Computed values

Compound  Space group  Theory  Result
Pb<sub>3</sub>Ge<sub>4</sub>  R-3m, no. 166  GGA-PBEsol  c<sub>33</sub> 77.96 GPa; c<sub>44</sub> 18.32 GPa; ν (Hill average) 0.297; aggregate compressional wave velocity V<sub>P</sub> 3.144 km/s; v<sub>t</sub> (polycrystal) 1.691 km/s; θ<sub>D</sub> from elastic constants 180.2 K
Al<sub>2</sub>AgNiRu  I4mm, no. 107  GGA-PBEsol  c<sub>33</sub> 218.0 GPa; c<sub>44</sub> 96.87 GPa; Drude plasma energy ħω_p averaged over directions 5.029 eV; ħω_p,ab 5.199 eV; intraband plasma frequency ω<sub>p</sub> (E ∥ c) 4.669 eV; direction-averaged ρλ 11.65 10⁻¹⁶ Ω m²
WBa<sub>2</sub>O<sub>4</sub>  I4/mmm, no. 139  r²SCAN  c<sub>33</sub> 196.7 GPa; c<sub>44</sub> 41.93 GPa; ν (Hill average) 0.304; aggregate compressional wave velocity V<sub>P</sub> 5.217 km/s; v<sub>t</sub> (polycrystal) 2.770 km/s; θ<sub>D</sub> from elastic constants 369.5 K
Rh<sub>3</sub>Y<sub>2</sub>Si  R-3m, no. 166  GGA-PBEsol  c<sub>33</sub> 286.9 GPa; c<sub>44</sub> 34.80 GPa; Drude plasma energy ħω_p averaged over directions 4.431 eV; ħω_p,ab 3.543 eV; intraband plasma frequency ω<sub>p</sub> (E ∥ c) 5.813 eV; direction-averaged ρλ 12.88 10⁻¹⁶ Ω m²
Sc<sub>3</sub>S<sub>4</sub>  I4/mmm, no. 139  GGA-PBEsol  c<sub>33</sub> 210.2 GPa; c<sub>44</sub> 43.62 GPa; ν (Hill average) 0.229; aggregate compressional wave velocity V<sub>P</sub> 7.200 km/s; v<sub>t</sub> (polycrystal) 4.267 km/s; θ<sub>D</sub> from elastic constants 527.5 K
Fe<sub>2</sub>NaIO<sub>6</sub>  R3, no. 146  GGA-PBEsol  c<sub>33</sub> 97.18 GPa; c<sub>44</sub> 15.19 GPa; maximum site-projected spin moment 3.522 μ_B; ν (Hill average) 0.347; aggregate compressional wave velocity V<sub>P</sub> 4.609 km/s; v<sub>t</sub> (polycrystal) 2.233 km/s
WNbS<sub>3</sub>Se  P3m1, no. 156  rVV10  c<sub>33</sub> 59.22 GPa; c<sub>44</sub> 9.43 GPa; ν (Hill average) 0.276
TiNbAu  P4/nmm  GGA-PBEsol  c<sub>33</sub> 249.4 GPa; c<sub>44</sub> 55.33 GPa; ν (Hill average) 0.348; aggregate compressional wave velocity V<sub>P</sub> 4.668 km/s; v<sub>t</sub> (polycrystal) 2.254 km/s; θ<sub>D</sub> from elastic constants 294.7 K
Pt<sub>5</sub>S<sub>3</sub>Se<sub>5</sub>Te<sub>2</sub>  P3m1, no. 156  rVV10  c<sub>33</sub> 35.75 GPa; c<sub>44</sub> 15.86 GPa; ν (Hill average) 0.283
Zr2TiN  P63/mmc  GGA-PBEsol  c<sub>33</sub> 253.0 GPa; c<sub>44</sub> 56.80 GPa; ν (Hill average) 0.287; aggregate compressional wave velocity V<sub>P</sub> 6.142 km/s; v<sub>t</sub> (polycrystal) 3.358 km/s; θ<sub>D</sub> from elastic constants 439.3 K
GaCu<sub>2</sub>BaGe  I-4m2, no. 119  GGA-PBEsol  c<sub>33</sub> 81.14 GPa; c<sub>44</sub> 44.54 GPa; Drude plasma energy ħω_p averaged over directions 5.058 eV; ħω_p,ab 5.698 eV; intraband plasma frequency ω<sub>p</sub> (E ∥ c) 3.436 eV; direction-averaged ρλ 12.64 10⁻¹⁶ Ω m²
CuAsTe  P-3m1, no. 164  GGA-PBEsol  c<sub>33</sub> 103.4 GPa; c<sub>44</sub> 21.23 GPa; ν (Hill average) 0.377; aggregate compressional wave velocity V<sub>P</sub> 3.853 km/s; v<sub>t</sub> (polycrystal) 1.715 km/s; θ<sub>D</sub> from elastic constants 198.5 K
PtTiGe  P-62m, no. 189  GGA-PBEsol  c<sub>33</sub> 244.2 GPa; c<sub>44</sub> 85.90 GPa; ν (Hill average) 0.356; aggregate compressional wave velocity V<sub>P</sub> 4.871 km/s; v<sub>t</sub> (polycrystal) 2.305 km/s; θ<sub>D</sub> from elastic constants 310.3 K
Ti<sub>2</sub>ZrHfP<sub>2</sub>  I4mm, no. 107  r²SCAN  c<sub>33</sub> 315.0 GPa; c<sub>44</sub> 93.02 GPa; ν (Hill average) 0.256; aggregate compressional wave velocity V<sub>P</sub> 6.282 km/s; v<sub>t</sub> (polycrystal) 3.596 km/s; θ<sub>D</sub> from elastic constants 469.6 K
RuYGe<sub>3</sub>  I4mm, no. 107  GGA-PBEsol  c<sub>33</sub> 172.7 GPa; c<sub>44</sub> 36.63 GPa; ν (Hill average) 0.338; aggregate compressional wave velocity V<sub>P</sub> 4.808 km/s; v<sub>t</sub> (polycrystal) 2.382 km/s; θ<sub>D</sub> from elastic constants 300.4 K
Ni<sub>2</sub>CoZr<sub>3</sub>Si<sub>3</sub>  P-62m, no. 189  GGA-PBEsol  c<sub>33</sub> 253.9 GPa; c<sub>44</sub> 117.7 GPa; ν (Hill average) 0.291; aggregate compressional wave velocity V<sub>P</sub> 6.578 km/s; v<sub>t</sub> (polycrystal) 3.571 km/s; θ<sub>D</sub> from elastic constants 487.2 K
Ta<sub>3</sub>ZrC<sub>4</sub>  I4/mmm, no. 139  GGA-PBEsol  c<sub>33</sub> 708.4 GPa; c<sub>44</sub> 179.8 GPa; ν (Hill average) 0.220; aggregate compressional wave velocity V<sub>P</sub> 6.976 km/s; v<sub>t</sub> (polycrystal) 4.180 km/s; θ<sub>D</sub> from elastic constants 613.5 K
LaSnSbSe6  P312  GGA-PBEsol  c<sub>33</sub> 62.91 GPa; c<sub>44</sub> 17.08 GPa; ν (Hill average) 0.397; aggregate compressional wave velocity V<sub>P</sub> 3.502 km/s; v<sub>t</sub> (polycrystal) 1.448 km/s; θ<sub>D</sub> from elastic constants 159.5 K
V<sub>3</sub>Ta<sub>2</sub>Ge  R-3m, no. 166  GGA-PBEsol  c<sub>33</sub> 379.2 GPa; c<sub>44</sub> 98.08 GPa; Drude plasma energy ħω_p averaged over directions 3.494 eV; ħω_p,ab 3.444 eV; intraband plasma frequency ω<sub>p</sub> (E ∥ c) 3.591 eV; direction-averaged ρλ 11.63 10⁻¹⁶ Ω m²
SnSi<sub>3</sub>CGe<sub>3</sub>  P3m1, no. 156  HSE  c<sub>33</sub> 229.7 GPa; c<sub>44</sub> 52.09 GPa; ν (Hill average) 0.211; empirically predicted hardness H<sub>V</sub> 10.03 GPa; aggregate compressional wave velocity V<sub>P</sub> 6.336 km/s; v<sub>t</sub> (polycrystal) 3.834 km/s
Zn<sub>3</sub>Ni<sub>2</sub>Zr  P6/mmm, no. 191  GGA-PBEsol  c<sub>33</sub> 265.3 GPa; c<sub>44</sub> 69.47 GPa; ν (Hill average) 0.303; aggregate compressional wave velocity V<sub>P</sub> 5.469 km/s; v<sub>t</sub> (polycrystal) 2.908 km/s; θ<sub>D</sub> from elastic constants 403.4 K
PdTiHf  P4/nmm, no. 129  GGA-PBEsol  c<sub>33</sub> 184.9 GPa; c<sub>44</sub> 82.78 GPa; ν (Hill average) 0.318; aggregate compressional wave velocity V<sub>P</sub> 4.683 km/s; v<sub>t</sub> (polycrystal) 2.420 km/s; θ<sub>D</sub> from elastic constants 312.6 K
IrRuHfSi<sub>2</sub>  I-4m2, no. 119  HISS  c<sub>33</sub> 424.8 GPa; c<sub>44</sub> 99.30 GPa; ν (Hill average) 0.283; aggregate compressional wave velocity V<sub>P</sub> 5.846 km/s; v<sub>t</sub> (polycrystal) 3.213 km/s; θ<sub>D</sub> from elastic constants 431.8 K
Al<sub>3</sub>IrHf<sub>3</sub>Si<sub>2</sub>  P-62m, no. 189  GGA-PBEsol  c<sub>33</sub> 255.0 GPa; c<sub>44</sub> 97.54 GPa; ν (Hill average) 0.311; aggregate compressional wave velocity V<sub>P</sub> 4.988 km/s; v<sub>t</sub> (polycrystal) 2.614 km/s; θ<sub>D</sub> from elastic constants 343.5 K
YZrBi  P4/nmm  HSE  c<sub>33</sub> 153.2 GPa; c<sub>44</sub> 41.08 GPa; ν (Hill average) 0.294
BaCuAs  P63/mmc  GGA-PBEsol  c<sub>33</sub> 86.89 GPa; c<sub>44</sub> 35.55 GPa; ν (Hill average) 0.244; aggregate compressional wave velocity V<sub>P</sub> 4.148 km/s; v<sub>t</sub> (polycrystal) 2.413 km/s; θ<sub>D</sub> from elastic constants 275.4 K
ZrCaB<sub>4</sub>  P6/mmm, no. 191  GGA-PBEsol  c<sub>33</sub> 341.7 GPa; c<sub>44</sub> 140.7 GPa; Drude plasma energy ħω_p averaged over directions 4.340 eV; ħω_p,ab 4.602 eV; intraband plasma frequency ω<sub>p</sub> (E ∥ c) 3.764 eV; direction-averaged ρλ 14.35 10⁻¹⁶ Ω m²
HfSi3CGe3  R3m  GGA-PBEsol  c<sub>33</sub> 159.7 GPa; c<sub>44</sub> 27.73 GPa; ν (Hill average) 0.320; aggregate compressional wave velocity V<sub>P</sub> 5.348 km/s; v<sub>t</sub> (polycrystal) 2.749 km/s; θ<sub>D</sub> from elastic constants 340.6 K
YCaLiF<sub>6</sub>  P3, no. 143  HSE  c<sub>33</sub> 161.1 GPa; c<sub>44</sub> 54.36 GPa; ν (Hill average) 0.290; aggregate compressional wave velocity V<sub>P</sub> 5.776 km/s; v<sub>t</sub> (polycrystal) 3.144 km/s; θ<sub>D</sub> from elastic constants 461.8 K
GaSrAs  P3m1, no. 156  GGA-PBEsol  c<sub>33</sub> 53.72 GPa; c<sub>44</sub> 37.28 GPa; ν (Hill average) 0.276; aggregate compressional wave velocity V<sub>P</sub> 3.897 km/s; v<sub>t</sub> (polycrystal) 2.169 km/s; θ<sub>D</sub> from elastic constants 245.1 K
AlB<sub>3</sub>N<sub>3</sub>P  R3m, no. 160  GFN1-xTB (tight binding)  c<sub>33</sub> 532.0 GPa; c<sub>44</sub> 90.75 GPa; ν (Hill average) 0.258; aggregate compressional wave velocity V<sub>P</sub> 10.84 km/s; v<sub>t</sub> (polycrystal) 6.193 km/s; θ<sub>D</sub> from elastic constants 991.6 K
HgLiSeI  R3m, no. 160  GGA-PBEsol  c<sub>33</sub> 36.39 GPa; c<sub>44</sub> 6.10 GPa; ν (Hill average) 0.361; aggregate compressional wave velocity V<sub>P</sub> 2.696 km/s; v<sub>t</sub> (polycrystal) 1.256 km/s; θ<sub>D</sub> from elastic constants 135.5 K